Computed values

| Crystal | Symmetry | Case | observed | Method | Remark | Result |
|---|---|---|---|---|---|---|
| Cd4SSe3 | C2/m | neutral vacant S site, 32 atoms/cell | - | DFT (r2SCAN) | - | electronic density of states near the Fermi level (within about 0.4 eV) 0.110 states/eV per atom |
| Ti2GaN | P6_3/mmc | Ge replacing Ga, 1 out of 8 | - | PET-OMAD-S (machine-learned potential) | - | substitution energy E_sub -0.17 eV |
| Sc4AlAs3Se3 | Pmm2 | - | - | rMS-RPBEl | - | ΔE_f -1.04 eV/atom |
| Al8P5Sb3 | Amm2 | Ge replacing P (site 1 of 4), 1 out of 20 | - | hybrid DFT (HSE06) | - | calculated HOMO-LUMO energy gap ΔE_HL 0.000 eV |
| KTlSe3(110) slab | Cmc2_1 | film 12.0 angstroms in thickness | - | DFT-PBEsol | - | surface energy γ 0.23 J m-2 |
| Co4Pd2Ni | R3m | - | - | DFT-PBEsol | - | electronic density of states near the Fermi level (within about 0.2 eV) 1.163 states/eV per atom; spin polarization ratio near the Fermi energy -68.46 %; largest single-site spin moment (m_max) 1.857 μ_B |
| Na5InS4 | P2_1/m | neutral vacant Na site (site 3 of 4), 40 atoms/cell | - | DFT (LDA) | doubtful | total spin moment per cell 0.239 μ_B; largest single-site spin moment (m_max) 0.030 μ_B |
| ScAg2InO4(11-20) slab | P-3m1 | film 8.1 angstroms in thickness | - | hybrid DFT (HSE06) | - | average nearest-neighbor distance ⟨d_NN⟩ 2.048 Å; slab thickness between the outermost nuclei 6.629 Å; shortest nearest-neighbor distance 1.985 Å |
| Ca4CdHg3Ge4 | I-42m | - | - | DFT (r2SCAN) | - | mean atomic volume 24.0 Å^3/atom |
| Pt2Pd2Ni5(100) slab | C2/m | film 10.4 angstroms in thickness | - | hybrid DFT (HSE06) | - | net magnetic moment μ 0.72 μB per atom |
| A15 V3Au | - | Cr replacing vanadium, 1 out of 24 | - | SevenNet-0 (machine-learned potential) | - | substitution energy E_sub 0.17 eV |
| TaMn2Si | Fm-3m | Ga replacing Si, 1 out of 8 | - | DFT-PBEsol | - | electronic density of states near the Fermi level (within about 0.4 eV) 0.839 states/eV per atom; spin polarization ratio near the Fermi energy -47.75 %; total spin moment per cell 8.618 μ_B; largest single-site spin moment (m_max) 0.618 μ_B |
| Fe2Pt2Ni3 | I4/mmm | (001) surface, 12.4 Å film | - | BLYP+SOC | - | net magnetic moment μ 1.15 μB per atom |
| Pt4Zn2SiGe | Pm | - | - | DFT (LDA) | - | electronic density of states near the Fermi level (within about 0.4 eV) 0.307 states/eV per atom |
| KLaTi2O6 | P4/mmm | - | - | DFT (r2SCAN) | - | a-axis length 3.906 Å; unit-cell edge length c 7.840 Å |
| LaTiIr2Ga | I-4m2 | - | - | DFT (r2SCAN) | - | a-axis length 4.087 Å; unit-cell edge length c 11.57 Å; crystal density 11.01 g/cm³; average nearest-neighbor distance ⟨d_NN⟩ 2.693 Å; shortest nearest-neighbor distance 2.571 Å |
| Cu12AlGe3 | Im-3m | - | - | DFT-PBEsol | - | electronic density of states near the Fermi level (within about 0.4 eV) 0.309 states/eV per atom; E_mix (ref. Cu3Ge and Cu3Al, both Pm-3m) 3.371 meV/atom |
| Cu2HgSiS3Se(010) slab | Cm | film 3.9 angstroms in thickness | - | HSE06+BSE | - | binding energy of the lowest zero-momentum exciton 1.480 eV; spectral position of the lowest-energy bright exciton 1.525 eV |
| HfTiMoSi6 | P2 | neutral antisite Mo on the Hf sublattice, 36 atoms per supercell, pure elements as reference | - | vdW-DF2 | doubtful: it includes the strain energy of another functional's geometry | E_f -0.31 eV |
| Hf2Te3SCl4 | Cm | - | - | MACE-MPA-0 (machine-learned potential) | doubtful: it includes the strain energy of another functional's geometry | ΔE_f -1.23 eV/atom |
| ScTiPt | P-62m | - | - | mBEEF | - | electronic density of states near the Fermi level (within about 0.4 eV) 0.841 states/eV per atom |
| Zr3RhGa5 | P-62m | (10-10) surface, 22.9 Å film | - | HISS | - | calculated bandgap 0.00 eV |
| Al3InN4 | Pm-3m | - | - | PBEsol+D3(BJ) | doubtful: it includes the strain energy of another functional's geometry | E_mix (ref. InN and AlN, both Fm-3m) 249.6 meV/atom |
| InGaP2 | Cm | (010) surface, 10.0 Å film | bulk Ga0.5In0.5P (alloy, F-43m): band gap = 1.92 eV (298 K, totally disordered alloy, near 1:1 Ga:In) | DFT (r2SCAN) | - | calculated bandgap 1.33 eV |
| NaLaOsH6 | F-43m | - | - | DFT-PBEsol | - | calculated largest energy gap near the Fermi level 2.422 eV; calculated HOMO-LUMO energy gap ΔE_HL 2.422 eV |
| YScPd2 | Immm | - | - | PBEsol+DMFT | - | largest long-lived d-shell local moment in the paramagnetic state 0.015 μ_B; largest instantaneous d-shell moment m_inst 0.750 μ_B; quasi-particle mass in units of the bare band mass 1.007 |
| MgHg4STe4 | Imm2 | (100) surface, 9.1 Å film | - | DFT-PBEsol | - | surface energy γ 0.23 J m-2 |
| HfSeTe | C2/m | sheet, 2 layers | - | MS0 | doubtful: the gap is so narrow that the bands may be crossed or inverted | calculated minimum direct band gap 0.264 eV |
| Pt2Ni5Ga2(100) slab | C2/m | film 10.5 angstroms in thickness | - | DFT-PBEsol | - | surface energy γ 2.29 J m-2 |
| InAlAsSb | Pmn21 | (110) surface, 15.0 Å film | - | hybrid DFT (HSE06) | - | surface energy γ 0.50 J m-2 |
| L12 Fe3Ni | - | - | - | DFT-PBEsol | - | mean atomic volume 10.6 Å^3/atom |
| eta-Fe5Si3 | - | vanadium replacing Fe (8-fold site), 1 out of 20 | - | hybrid DFT (HSE06) | doubtful: it includes the strain energy of another functional's geometry | substitution energy E_sub -0.14 eV |